First-principles data

With DFT-HSE06, we obtain for the Bi6Cr2O15(100) surface (Ccc2) (top layer half a plane of O, then O and O, from the bulk band edges) an EA of 4.0 eV.
Calculations on the (110) surface of Aurivillius-phase SrBi2Ta2O9 (Cmc21) (ending in O over BiO and TaO) with DFT-r2SCAN yield a surface formation energy of 1.1 J m⁻².
With r2SCAN+rVV10 with HSE06 band edges, we obtain for F on Se's site in BiSiSe3 (R-3) (remark: further charges may be stable) a (+1/-1) CTL above the VBM of 0.55 eV and a (+1/-1) CTL below the CBM of 0.75 eV.
With DFT-HSE06, we obtain for Hf on Al's site next to N on O's site in α-Al2O3 (R-3c) (remark: some electrons of Hf_Al(-2) may be the host's own) a pairing energy (energy released on pairing) for E_F at the CBM of -0.26 eV.
Calculations on a dilute Fe dopant in hexagonal MoP with DFT-r2SCAN (remark: it replaces Mo) yield a dissolution enthalpy under solute-saturated conditions of 0.95 eV, a misfit volume ΔV of -2.5 Å³ per solute atom and a solute magnetic moment of 2.3 μ_B.
With DFT-r2SCAN, we obtain for the ordered ZnSn0.5Ge0.5As2(101) surface (I-4) (top layer half a plane of Zn, then As, from the bulk band edges) an EA of 4.5 eV.
Calculations on the sodium–sodium complex (Na_Zn–Na_Zn) in wurtzite OZn (P63mc) with PBE0 yield a (-1/-2) CTL above the VBM of 1.41 eV.
Calculations on Pt vacancy in PtGeSe (Pca21) (in the growth that favours it most) with r2SCAN with HSE06 band edges (remark: further charges may be stable) yield a defect formation energy with E_F halfway between the VBM and CBM of 2.54 eV.
With DFT-r2SCAN, we obtain for a random solid solution of V2.5Mo2.5Si3 (I4/mcm) a formation enthalpy of -0.5 eV atom⁻¹.
With DFT-r2SCAN, we obtain for the SmTl3(100) surface (Pm-3m) (top layer 2 Tl, then SmTl) an E_vac − E_F of 4.1 eV.
With DFT-r2SCAN, we obtain for the aluminum–carbon complex (Al_B–C_N) in h-BN (P63/mmc) a (+1/0) CTL above the VBM of 0.45 eV and a (0/-1) CTL above the VBM of 2.16 eV.
With DFT-r2SCAN, we obtain for interstitial boron (B_i) diffusion in Co (P63/mmc) (hcp) (remark: In r2SCAN this host's supercell distorts by itself, as its close-packed layers shift by about 0.02 Å into pairs, which gains about 0.3 eV) a migration barrier in the (0 0 1) plane of 0.89 eV and an activation barrier for 3D migration (upper bound) of 1.36 eV.